Simulation summary

Q: What does r2SCAN meta-GGA give for the (001) face of LiPd2Ga (No. 123)?
A: The surface energy is 1.44 J/m².

Q: What does r2SCAN meta-GGA give for the (010) face of KNbB2O6 (No. 31)?
A: The surface energy is 0.37 J/m².

Q: What does r2SCAN meta-GGA give for the (201) face of MgPt2Be2 (No. 127)?
A: The surface energy is 1.72 J/m².

Task: estimate the r2SCAN+U result for the (101) face of HgNiMn2O6 (No. 12).
Answer: surface energy 0.83 J/m²

Q: What does r2SCAN meta-GGA give for the (10-1) face of CsKLiBiO3 (No. 11)?
A: The surface energy is 0.24 J/m².

Q: What does r2SCAN meta-GGA give for the (10-11) face of Ti4SiC3 MAX phase?
A: The surface energy is 2.33 J/m².

Q: What does r2SCAN meta-GGA give for the (211) surface of L12 Pd3Sn (Pm-3m)?
A: The surface energy is 1.46 J/m².

Task: estimate the r2SCAN meta-GGA result for the (01-12) face of Rh3Bi2 (No. 166).
Answer: surface energy 0.86 J/m²

Task: estimate the r2SCAN meta-GGA result for the (001) face of KAgTa2Si4O14 (No. 4).
Answer: surface energy 1.25 J/m²

Task: estimate the r2SCAN meta-GGA result for the (010) face of BaCa6Pd3O12 (No. 5).
Answer: surface energy 1.06 J/m²

Q: What does r2SCAN+rVV10 give for the (012) surface of TlGeTe2 (P21/c)?
A: The surface energy is 0.27 J/m².

Q: What does r2SCAN meta-GGA give for the (100) surface of BaMo2O7 (Pa-3)?
A: The surface energy is 0.19 J/m².

Task: estimate the r2SCAN meta-GGA result for the (10-11) surface of KNa2AlF6 (R3).
Answer: surface energy 0.54 J/m²

Q: What does r2SCAN meta-GGA give for the (31-2) face of Cs3Bi2V3O12 (No. 15)?
A: The surface energy is 0.37 J/m².

Q: What does r2SCAN meta-GGA give for the (11-23) face of NbW3 (No. 166)?
A: The surface energy is 3.64 J/m².

Task: estimate the r2SCAN+rVV10 result for the (0001) face of TlBiSe2 (thallium bismuth selenide) (No. 166).
Answer: surface energy 0.34 J/m²

Task: estimate the r2SCAN meta-GGA result for the (11-20) surface of corundum-type In2O3 (R-3c).
Answer: surface energy 1.52 J/m²

Q: What does r2SCAN meta-GGA give for the (0001) face of ZnSi2Se (No. 160) (remark: may be polar)?
A: The surface energy is 0.88 J/m².

Q: What does r2SCAN meta-GGA give for the (11-21) face of LaMg3Pd2 (No. 191)?
A: The surface energy is 0.93 J/m².

Task: estimate the r2SCAN+U result for the (121) face of orthorhombic stannous tungstate.
Answer: surface energy 0.41 J/m²

Task: estimate the r2SCAN meta-GGA result for the (102) surface of Li3NiIr5Zn (Amm2) (no spin).
Answer: surface energy 1.51 J/m²

Q: What does r2SCAN meta-GGA give for the (100) face of Pb2ScSbO6 (lead scandium antimonate) (No. 205)?
A: The surface energy is 0.89 J/m².

Q: What does r2SCAN meta-GGA give for the (021) surface of ScGe3 (Cmcm)?
A: The surface energy is 0.96 J/m².

Task: estimate the r2SCAN meta-GGA result for the (011) face of LaInSb2 (No. 62).
Answer: surface energy 0.63 J/m²